Computed values

EuCdZnP2 (#156), (11-20)-plane biaxial strain: -3% / PW91 (remark: doubtful) / electronic density of states near the Fermi level (within about 0.2 eV) 0.285 states/eV per atom / spin polarization near the Fermi level 81.57 %
BaCuP (P63/mmc), on the lattice of SrCuP / PBEsol (remark: doubtful) / electronic density of states near the Fermi level (within about 0.2 eV) 0.080 states/eV per atom
CoCuSi2 (#26), (001)-plane biaxial strain: -1% / PBE / electronic density of states near the Fermi level (within about 0.2 eV) 0.294 states/eV per atom
CaF2-type nickel disilicide / PBEsol / electronic density of states near the Fermi level (within about 0.2 eV) 0.293 states/eV per atom / average vF 6.608 10⁵ m/s
ZnGeN2 (P-6m2) / LAK (remark: doubtful: the k-mesh, or the interpolation on it, may be too coarse) / electronic density of states near the Fermi level (within about 0.2 eV) 0.330 states/eV per atom
TaMoSe3S, sheet / PBEsol / electronic density of states near the Fermi level (within about 0.2 eV) 0.487 states/eV per atom
Ge4SiC3 (#156) / rev-vdW-DF2 / electronic density of states near the Fermi level (within about 0.2 eV) 0.223 states/eV per atom
CoMn (#166), shear strain of +1.2% between the [11-20] and [0001] directions / PBEsol / electronic density of states near the Fermi level (within about 0.2 eV) 1.684 states/eV per atom / average vF 3.185 10⁵ m/s